DFT results

DFT (PBEsol) predicts that orthorhombic Ag3Sn has a calculated band gap E_g of 0.00 eV. As measured, it has a band gap of 0 eV (a metal, no gap).
evGW0@r²SCAN gives W2MoSe6 in P-6m2, No. 187 (+0.75% equibiaxial strain in (0001)) a calculated band gap E_g of 1.48 eV.
r2SCAN meta-GGA gives Li2MgNi3H9 in P-3m1, No. 164 ((0001) biaxial strain, ε_∥ = +3%, ε_⊥ = 0) a calculated band gap E_g of 0.00 eV.
HSE06+D3(BJ) gives VCdBr4 in C2/m (spins 120° spiral) a calculated band gap E_g of 2.82 eV.
r2SCAN meta-GGA gives Ta2Cu2C in R-3m, No. 166 a calculated band gap E_g of 0.00 eV.
EV93 gives CdH12TeO9 in R3, No. 146 a calculated band gap E_g of 4.64 eV.
HSE06+D3(BJ) predicts that GeF4 in C2/c, No. 15 has a calculated band gap E_g of 8.35 eV.
TM predicts that CaNiSi2 in P63/mmc has a calculated band gap E_g of 0.00 eV.